DFT results

HISS+SOC run on Na₂LiInI₄ (I4/mmm) finished: incompressibility = 17 GPa